When the wet-etch step in which NH3 in water breaks the In-O bond of the In2O3 cluster model In(OH)2(H2O)-OIn(OH)2(H2O) (microsolvated by 3 extra waters, 1 mol/L etchant, metal binds the entering ligand first) is calculated with ωB97M-V/SMD//B3LYP-D4 (remark: this method missed its lab check; the metal has fewer neighbors than in many solids, so may react far more easily than its film; the metal may hold too few waters; ωB97M-V's barriers on metals are below measured ones; forms with a further bridge, which can be much lower, were left out), the Gibbs energy barrier at 25 °C (largest rise from the reactants or any minimum reached first) is 43.6 kJ/mol and the log10 of the Eyring rate per bond in s⁻¹ (25 °C, 1 mol/L of etchant) is 5.2.
We ran ωB97M-V//ωB97X-D3(BJ) on the gas-phase dissociation AlMe(acac)⁺ → AlMe⁺ + acac (acac: acetylacetonato) (remark: not checked against measurements) and found that its dissociation energy at 0 K is 6.87 eV.
When an O atom (bonded to 3 Ga; 2.81 Å from the defect) at interstitial H (charge -1; as a hydroxyl; nearest metals Ga at 2.5 Å, In at 2.7 Å, Ga at 2.8 Å, In at 3.1 Å and Ga at 3.3 Å) in amorphous indium-gallium oxide (1:1 In:Ga) is calculated with r2SCAN (remark: such values missed their lab check; a learned potential made the glass; it may ionize in a larger cell; metals trap two of the electrons, and in HSE06 such forms are almost never as stable as charge +1; includes a lasting rearrangement of the glass), the quadrupole coupling C_Q of ¹⁷O is 6.52 MHz and the field-gradient asymmetry η is 0.08.
When an O atom (bonded to 1 In and 2 Zn at 1.80 to 2.12 Å) in low-density a-InGaZnO4 model with ρ = 5.24 g·cm⁻³ (quenched structure 6, no defects) is calculated with r²SCAN with semicore states (remark: such values missed their lab check; a learned potential made the glass; the sign means little, as η is near 1), the quadrupole coupling C_Q of ¹⁷O is 2.62 MHz.
When tetrakis(dimethylamido)hafnium adsorbed on a full inhibitor layer of chlorotrimethylsilane (bound by SiMe3Cl → SiC3H9* + Cl*; 2.0 per nm²), less one molecule per cell, on W (110), bare (slab cell with a surface area of 1.48 nm²) is calculated with rev-vdW-DF2//r²SCAN+rVV10 (remark: not checked against measurements; the inhibitors move aside, over an unknown barrier), the molecular adsorption energy (negative if bound) is -2.01 eV.
We ran B3LYP-D4/C-PCM with no outer waters on aqueous [Al(C6H5O7)(OH)(H2O)2]⁻ (octahedral, singlet, ligand bound by 1 alcohol OH and 2 carboxyl O, protonated at coordinated alcohol O; ligand, in any protonation state: citrate) and found that its shortest bond length from Al to the ligand's carboxyl O is 1.886 Å, its longest bond length from Al to the ligand's carboxyl O is 1.908 Å, its bond length from Al to the ligand's alcohol OH is 1.944 Å, its bond length from Al to hydroxide is 1.782 Å, its shortest bond length from Al to water is 1.967 Å and its longest bond length from Al to water is 1.991 Å.
When the reaction TeOF3(g) + e⁻ → TeF3⁺(g) + O⁻(g) + e⁻ is calculated with CCSD(T)//ωB97X-D3(BJ) (remark: not checked against measurements), the thermochemical threshold energy at 0 K is 9.91 eV.
We ran HSE06 on Ca on In's site in bixbyite In2O3 (Ia-3) (charge 0, spin 1/2, on the In site with 6 O at a mean 2.18 Å, about C1 symmetry, nucleus: O with 4 In at 2.13 to 2.29 Å, 2.73 Å from the atom with the most spin) (remark: a lower, rearranged state exists) and found that its net p spin on the atom (in its PAW sphere) is 0.083 electrons.
We ran harmonic transition-state theory on r²SCAN+rVV10//rev-vdW-DF2 on the reaction cyclo[CH2CH2CH2CH2CH]* → cyclo[CH2CH2CH2CHCH]* + H* on Si-terminated hexagonal MoSi2(10-11) (remark: the same calculation in rev-vdW-DF2 missed its lab check on barriers) and found that its log10 of the forward rate constant in s⁻¹ (200 °C) is -0.8, its log10 of the forward rate constant in s⁻¹ (300 °C) is 1.5, its log10 of the forward rate constant in s⁻¹ (400 °C) is 3.1 and its log10 of the backward rate constant in s⁻¹ (300 °C, per site at unit coverages) is -1.7.
When the hydrogen interstitial in zirconium disilicide (Cmcm) (other low-energy H position, 1 Si + 2 Zr coordination, distance to nearest ideal Si site 1.47 Å) is calculated with RPBE on rescaled r²SCAN geometries (remark: not checked against measurements), the relative energy (above r2SCAN's most stable site, which has H next to 2 Si and 2 Zr; without zero-point energy) is 0.03 eV.
We ran r²SCAN+rVV10 on an O atom (in CHO2; bonded to C; accepting an H bond from O) of reacted HCOOH (split into CHO2 (on Al) and H (on O)) on clean α-Al2O3(0001) (0.73 nm⁻² coverage) (remark: other products may be lower) and found that its bond length O-C is 1.23 Å, its hydrogen-bond length from H to its acceptor (accepted from O) is 1.53 Å and its height above the adsorbate-free surface's top heavy atom is 2.3 Å.
When H2O2 on the clean Ti-terminated TiN(111) surface (coverage 1.08 per nm², reacted: split into 2 × OH (on Ti), 1 O-O bond opened) is calculated with vdW-DF2 (remark: the program warned about an electronic state; may include a change of the slab's magnetic state), the shortest bond from adsorbate O to surface Ti is 2.16 Å.
We ran CCSD(T)-corrected RPA+rSE//r²SCAN+rVV10 on SiCl4 adsorbed on CH3-terminated Si(111), with one CH3 on each top Si atom (coverage 0.87 × 10¹⁴ cm⁻², molecular state) (remark: not checked against measurements) and found that its adsorption energy (negative if bound) is -0.29 eV.
We ran PBE0-D3(BJ)//ωB97X-D3(BJ) on the gas-phase dissociative electron attachment e⁻ + n-C4F9 → CF3CF2CF2CF + F⁻ (parent molecule: nonafluorobutyl radical) (remark: not checked against measurements) and found that its thermochemical threshold energy at 0 K is 1.76 eV.
We ran HSE06 on r²SCAN geometries on an In atom (bonded to 5 O; 3.67 Å from the defect) at interstitial H (charge -1; as H on metal; nearest metals Zn at 1.5 Å, In at 2.0 Å, In at 3.3 Å, Zn at 3.6 Å and In at 3.7 Å) in amorphous InGaZnO_x (In/Ga/Zn molar ratio 1/1/2) (remark: such values missed their lab check, which had only other elements; a learned potential made the glass; usually not the lowest form at this charge; includes a lasting rearrangement of the glass) and found that its quadrupole coupling C_Q of ¹¹⁵In is -135 MHz.
We ran PBE0-D3(BJ)//ωB97X-D3(BJ) on the gas-phase dissociation SnMe3(CF3) → SnMe2(CF3) + CH3 (remark: not checked against measurements) and found that its bond dissociation energy at 0 K is 2.91 eV.
When CH3CHCH2(ads) on IrSi(011) (b < a < c setting) with outermost Si layer is calculated with rev-vdW-DF2 (remark: this method missed its lab check on binding energies), the harmonic free energy of adsorption at 10 Pa (200 °C) is 0.21 eV, the harmonic free energy of adsorption at 10 Pa (300 °C) is 0.48 eV and the harmonic free energy of adsorption at 10 Pa (400 °C) is 0.76 eV.
When N_i diffusion in fcc platinum (path: the lowest for long-range travel) is calculated with PBEsol (remark: this method missed its lab check), the migration volume (positive if pressure raises the barrier) is 1.5 Å³, the slope of the migration barrier with tensile biaxial strain in the (111) plane (minimum over orientations) is -129 meV/%, the slope of the migration barrier with tensile biaxial strain in the (111) plane (maximum over orientations) is 18 meV/%, the slope of the migration barrier with tensile strain under uniaxial stress along [100] (minimum over orientations) is -48 meV/% and the slope of the migration barrier with tensile strain under uniaxial stress along [100] (maximum over orientations) is 81 meV/%.
We ran B3LYP-D4/C-PCM on the aqueous cleavage of the Si-N bond of Si(OH)2-NH in the ring Si(OH)2NH(SiH2NH)3 (a cluster model of silicon nitride) by HF with H3O⁺ (3 further explicit waters, etchant at 1 mol/L, its parts already together, associative path) (remark: this method missed its lab check; ωB97M-V's Si-N barriers are far below those from measured etch rates) and found that its Gibbs energy rise at 25 °C (between the two points that set ωB97M-V's barrier) is 28.5 kJ/mol.
When Ge on In's site at the I2 stacking fault on (0001) in InN (P63mc) (charge +1) is calculated with HSE06 on r²SCAN geometries (remark: not checked against measurements), the segregation energy (on the site nearest the fault plane, negative if bound, from the side of the polar fault on which the guest's energy is lower) is 0.130 eV and the segregation energy (on the lowest site near the fault, negative if bound, from the side of the polar fault on which the guest's energy is lower) is -0.007 eV.
We ran ωB97X-D3(BJ) on the vapor-phase conversion of SiH2Cl2 and CH3 into SiH2Cl and CH3Cl by an abstraction mechanism and found that its C-Cl distance (new bond in the second product) is 1.77 Å, its C-Cl Mayer bond order (new bond in the second product) is 0.97 and its Hirshfeld charge on the C in the second product is -0.08 e.
When the reaction Cl* + H* → HCl(g) (recombinative desorption; both atoms leave one Ge atom) with both atoms from the first of two neighbouring top atoms that aren't dimerised (GeH-Cl and GeH-H) on Ge-monolayer-covered Si(001)-(2×1), H-terminated except at the reaction site (lateral cell area of 2.36 nm²) is calculated with HSE06-D3(BJ)//r²SCAN+rVV10 (remark: not checked against measurements), the reaction energy (to the separated products) is 1.48 eV, the reaction energy (to the adsorbed products, before desorption) is 1.23 eV and the desorption energy of the gaseous product is 0.25 eV.
We ran LAK + Boltzmann transport with a constant mean free path on Ca5Hg3 (I4/mcm) (r2SCAN-relaxed structure) (remark: not checked against measurements) and found that its transverse orbital magnetoresistance Δρ/ρ (averaged over three axes, with field times mean free path at 100 T nm) is 8.1 %, its transverse orbital magnetoresistance Δρ/ρ (averaged over three axes, with field times mean free path at 1000 T nm) is 120 %, its longitudinal orbital magnetoresistance Δρ/ρ (averaged over three axes, with field times mean free path at 100 T nm) is 3.4 % and its longitudinal orbital magnetoresistance Δρ/ρ (averaged over three axes, with field times mean free path at 1000 T nm) is 33 %.
We ran transition-state theory on optB88-vdW//r²SCAN+rVV10 (no better than guessing on published processes) on the initial uptake of methoxo(methyl)bis(methylcyclopentadienyl)hafnium after the inhibitor trimethoxy(propyl)silane (100 Pa; a full layer wherever it stays) on bare W(110) versus amorphous Si3N4 with 4.3 NH2 and 4.3 NH per nm² (precursor at 10 Pa) (remark: r2SCAN+rVV10 missed its lab check on sticking probabilities; first steps on ideal surfaces, not a film's selectivity; one patch of a glass that a learned potential made; the limits are for a further step that takes 1 s or no time; the slab has a lower form; this approach missed its lab check on selectivity) and found that its lower limit of log10 of the uptake rate on W(110) over that on Si3N4 (150 °C) is -8.1 and its upper limit of log10 of the uptake rate on W(110) over that on Si3N4 (150 °C) is 6.7.
We ran HSE06 + transition-state theory with r²SCAN prefactors on O vacancy in amorphous In–Ga–Zn–O with a cation ratio In:Ga:Zn of 1:3:6 (realization no. 1 of the 154-atom cell) (remark: a learned potential made the glass; not checked against measurements) and found that its log10 of the defect's diffusivity in cm²/s (charge +2, at 100 °C) is -23.1, its log10 of the defect's diffusivity in cm²/s (charge +2, at 200 °C) is -18.2, its log10 of the defect's diffusivity in cm²/s (charge +2, at 300 °C) is -15.1 and its log10 of the defect's diffusivity in cm²/s (charge +2, at 400 °C) is -13.0.
We ran HSE06 on r²SCAN geometries on an O atom (bonded to 1 In, 2 Ga and 1 Zn; 3.59 Å from the defect) at an O vacancy (charge 0; the missing O was bonded to 1 In, 1 Ga and 1 Zn; nearest metals Zn at 1.7 Å, In at 2.0 Å, Ga at 2.6 Å, Zn at 3.2 Å and Ga at 3.6 Å) in amorphous InGaZnO_x (In/Ga/Zn molar ratio 1/3/2) (remark: such values missed their lab check; a learned potential made the glass) and found that its quadrupole coupling C_Q of ¹⁷O is 2.60 MHz.
When the gas-phase dissociative electron attachment e⁻ + Ta(CH2Ph)Cl4 → Ta(CH2Ph)Cl3⁻ + Cl is calculated with PBE0-D3(BJ)//ωB97X-D3(BJ) (remark: not checked against measurements), the thermochemical threshold energy at 0 K is 1.88 eV.
When the initial uptake of HfCl4 after the inhibitor butanethiol (100 Pa; a layer with a one-molecule gap in each cell wherever it stays) on bare NiSi(010), in the setting Pnma, whose b is the shortest axis versus amorphous SiO2 with 4.1 OH per nm² (precursor pressure of 10 Pa) is calculated with transition-state theory on r²SCAN+rVV10 (no better than guessing on published processes) (remark: this method missed its lab check on sticking probabilities; first steps on ideal surfaces, not a film's selectivity; one patch of a glass that a learned potential made; the limits are for a further step that takes 1 s or no time; the slab has a lower form; this approach missed its lab check on selectivity; uptake on NiSi(010) is rough), the lower limit of log10 of the uptake rate on NiSi(010) over that on SiO2 (150 °C) is -8.3, the lower limit of log10 of the uptake rate on NiSi(010) over that on SiO2 (250 °C) is -10.0, the lower limit of log10 of the uptake rate on NiSi(010) over that on SiO2 (350 °C) is -11.1, the upper limit of log10 of the uptake rate on NiSi(010) over that on SiO2 (150 °C) is 0.0, the upper limit of log10 of the uptake rate on NiSi(010) over that on SiO2 (250 °C) is 0.0 and the upper limit of log10 of the uptake rate on NiSi(010) over that on SiO2 (350 °C) is 0.0.
When the reaction C-H* + RuO4 → C-(RuO4·H)* at a full inhibitor layer of (dimethylamino)dimethyl(octyl)silane (bound by SiMe2(nOct)(NMe2) + H* → SiC10H23* + C2H7N; 0.7 per nm²) on methylated amorphous SiO2 (a model of SiOCH), with 2.8 Si-CH3 and 1.4 OH per nm² (1.45 nm² cell) is calculated with r²SCAN+rVV10 (remark: not checked against measurements; one patch of a glass that a learned potential made; the slab may have a lower form), the reaction energy (from the separated reactants to the adsorbed products) is -0.91 eV.
We ran r²SCAN+rVV10//rev-vdW-DF2 on the transformation of surface-bound Cp into surface-bound CHCHCHCHCH on Ni(111) (remark: not checked against measurements) and found that its reaction energy (each species adsorbed separately) is 0.49 eV.
When the gas-phase dissociative ionization e⁻ + Se(OH)(OEt) → Se(OEt)⁺ + OH + 2 e⁻ is calculated with CCSD(T)//ωB97X-D3(BJ) (remark: not checked against measurements), the thermochemical threshold energy at 0 K is 11.48 eV.
When the gas-phase dissociation Mo(MeCp) → Mo + MeCp is calculated with B2GP-PLYP-D3(BJ)//ωB97X-D3(BJ) (remark: not checked against measurements), the bond dissociation energy at 0 K is 2.37 eV.